Simulation summary

half-monolayer (2×1) phase of O in triply coordinated sites on Mo(110), Cl atom (bonded to 3 Mo of the surface) of reacted HfCl4 (split into Cl3Hf (on Mo and O) and Cl (on Mo)), surface concentration Γ = 0.89 nm⁻² by r2SCAN ΔSCF on r2SCAN+rVV10 geometries (remark: not checked against measurements; other products may be lower) => core-level Cl 2p3/2 binding-energy shift (relative to Cl bonded to Hf in gaseous HfCl4, after adding the adsorbate-free surface's work function) -2.19 eV, initial-state part of the Cl 2p3/2 shift (relative to Cl bonded to Hf in gaseous HfCl4, after adding the adsorbate-free surface's work function) 0.67 eV, final-state (screening) part of the Cl 2p3/2 shift (relative to Cl bonded to Hf in gaseous HfCl4, after adding the adsorbate-free surface's work function) -2.86 eV
amorphous InGaZnO₄ with a low mass density of 4.75 g cm⁻³, metal atom (of those within 4 Å) whose 1s level changes most at interstitial H (charge +1) by r2SCAN (remark: such values missed their lab check; a learned potential made the glass; some sites aren't minima in HSE06; some sites include a lasting rearrangement of the glass) => size of the quadrupole coupling C_Q of ⁶⁷Zn (mean over 11 sites where that is Zn) 35.3 MHz, size of the quadrupole coupling C_Q of ⁶⁷Zn (lowest of 11 sites where that is Zn) 9.4 MHz, size of the quadrupole coupling C_Q of ⁶⁷Zn (highest of 11 sites where that is Zn) 55.7 MHz, scatter (1σ) of the size of the quadrupole coupling C_Q of ⁶⁷Zn (over 11 sites where that is Zn) 17.2 MHz, size of the quadrupole coupling C_Q of ⁶⁷Zn (mean over the 4 sites where it's bonded to 3 O) 50.9 MHz, size of the quadrupole coupling C_Q of ⁶⁷Zn (mean over the 7 sites where it's bonded to 4 O) 26.3 MHz
ligand exchange reaction [TiO(H₂O)₅]²⁺ + H₄SiO₄ → [Ti(H₃SiO₄)(OH)(H₂O)₄]²⁺ + H₂O in water, ligand, in any protonation state: silicate by r2SCAN-D4/SMD//B3LYP-D4 with no outer waters (remark: not checked against measurements, and ωB97M-V/SMD's mean absolute error on binding constants is 8.1 log units) => log10 of the equilibrium constant at 25 °C 1.9
N/NiSi(010) (atomic adlayer, Ni/Si-terminated surface, b < a < c), A = 1.16 nm² by rev-vdW-DF2 (remark: not checked against measurements; the surface itself rearranges) => mean formation energy per adsorbate (8.7 per nm², against N2(g)) -0.78 eV, mean formation energy per adsorbate (10.4 per nm², against N2(g)) -0.63 eV, mean formation energy per adsorbate (12.1 per nm², against N2(g)) -0.53 eV, mean formation energy per adsorbate (13.9 per nm², against N2(g)) -0.41 eV
hydrolysis of B(OH)₂–OB(OH)₂ (a cluster mimicking B₂O₃) at the B–O bond promoted by H₃PO₄(aq), plus 3 explicit H2O, etchant conc. 1 M, proceeding associatively by LC-ωPBE-D3(BJ)/SMD//B3LYP-D4 (remark: this method missed its lab check; the change with temperature is unreliable) => log10 of the Eyring rate per bond in s⁻¹ (80 °C, 1 mol/L of etchant) 4.5, log10 of the Eyring rate per bond in s⁻¹ (160 °C, 1 mol/L of etchant) 4.3
reaction cyclo[CH(SiI3)CHCHCHCH]* → cyclo[CH(SiI2)CHCHCHCH]* + I* on Si-terminated C49-TiSi2(021) (axes a < c < b) by rev-vdW-DF2 (remark: this method missed its lab check) => activation barrier from the adsorbed reactant 0.44 eV, energy of the transition state relative to the gas-phase reactant -0.93 eV
the gas-phase dissociation GaMe2(OEt)⁺ → GaMe(OEt) + CH3⁺ by ωB97M-V//ωB97X-D3(BJ) (remark: not checked against measurements) => dissociation energy at 0 K 4.28 eV
hydroxylated m-HfO₂(-111) (2.3 terminal OH and 2.3 μ-OH per nm²), band of the symmetric C-H stretch of CH3 bonded to Si (the higher in wavenumber of 2 such; one mode per cell) at the reacting site after the step O-H* + SiMe2(NMe2)2 → O-SiMe2(NMe2)* + HNMe2, simulation cell of 1.3 nm² by r2SCAN+rVV10 (remark: such values missed their lab check in r2SCAN+rVV10; the product may have lower forms) => harmonic wavenumber 3011 cm-1, anharmonic wavenumber (Morse estimate) 2884 cm-1, harmonic wavenumber with D in place of H 2164 cm-1
tetragonal (P42/nmc) HfO2 with Y on 12.5% of the cation sites and compensating vacancies on 3.12% of the O sites, with the dopants clustered on neighbouring sites, stress-free, Hf28Y4O62 cell by r2SCAN (remark: not checked against measurements; the tetragonal cell is distorted, and is tetragonal only on average) => shortest edge of the pseudocubic cell 5.093 Å, middle edge of the pseudocubic cell 5.117 Å, longest edge of the pseudocubic cell 5.193 Å
the gas-phase dissociation IrMeCl2 → IrCl2 + CH3 by ωB97M-V//ωB97X-D3(BJ) (remark: not checked against measurements) => bond dissociation energy at 0 K 2.24 eV
β-Si₃N₄(0001) surface with 6.0 NH₂/nm² and 6.0 NH/nm², reaction N-HfCl3* + N2H4 → N-HfCl2(NHNH2)* + HCl (co-reactant's ligand exchange; following N-H* + HfCl4 → N-HfCl3* + HCl; the grafted Hf is bonded to one N and three NH2 of the surface), surface supercell of 1.50 nm² by transition-state theory on HSE06-D3(BJ)//r2SCAN+rVV10 (remark: r2SCAN+rVV10 missed its lab check on barriers; a higher saddle may lie on the way; the products lie above the transition state) => log10 of the rate of crossing the barrier in s⁻¹ (from the gas at 1 Torr, per free site, 100 °C) -5.4, log10 of the rate of crossing the barrier in s⁻¹ (from the gas at 1 Torr, per free site, 200 °C) -4.2, log10 of the rate of crossing the barrier in s⁻¹ (from the gas at 1 Torr, per free site, 300 °C) -3.4, log10 of the rate of crossing the barrier in s⁻¹ (from the gas at 1 Torr, per free site, 400 °C) -2.8, log10 of the rate constant of crossing the barrier in s⁻¹ (from an intermediate, 100 °C) -1.7, log10 of the rate constant of crossing the barrier in s⁻¹ (from an intermediate, 200 °C) 1.3
adatom of H on the S face on free-standing monolayer WSSe (Janus 2H) by dielectric-dependent range-separated hybrid r2SCAN => most stable charge with Fermi level in mid gap 1 e, highest stable charge 1 e, lowest stable charge -1 e
cyclo[CCH₂CH₂CHCHCH₂CH₂CH]_ads → cyclo[CCH₂CH₂CHCHCHCH₂CH]_ads + H_ads at the rhodium (211) surface by harmonic transition-state theory on rev-vdW-DF2 (remark: this method missed its lab check on barriers) => log10 of the forward rate constant in s⁻¹ (200 °C) 9.3, log10 of the forward rate constant in s⁻¹ (300 °C) 10.0, log10 of the forward rate constant in s⁻¹ (400 °C) 10.4, log10 of the backward rate constant in s⁻¹ (300 °C, per site at unit coverages) 6.3
gaseous GaH2(OEt)⁺, doublet, cation of: ethoxodihydridogallium by ωB97X-D3(BJ) => Hirshfeld charge on the Ga atom 0.68 e, Hirshfeld charge on each lone H on the central Ga -0.04 e, Hirshfeld charge on the ethoxo ligand 0.41 e, Hirshfeld spin population on the Ga atom 0.01, Hirshfeld spin population on each lone H on the central Ga 0.01, Hirshfeld spin population on the ethoxo ligand 0.95
oxygen interstitial close to the amorphous HfO₂/amorphous In₃GaZn₂O₈ interface, 1.8 Å into the amorphous In3GaZn2O8 from interface 1, bonded to 1 Hf + 1 In + 1 O at charge +2, bonded to 2 Hf + 1 Zn at charge -2 by r2SCAN (remark: one site in one model; the glass itself may hold the carrier; its depth differs with its charge; the same calculation in HSE06 missed its lab check) => transition level above valence band of amorphous In3GaZn2O8 (0/-2) 0.63 eV
fluorite calcium fluoride, Fᵢ, charge -1, atom: Ca with 9 F at 2.34 to 2.59 Å, 2.6 Å from the defect by PBEsol ΔSCF on r2SCAN geometries (remark: such values missed their lab check, which had only other elements) => core-level Ca 2p binding-energy shift (relative to the perfect crystal) -0.44 eV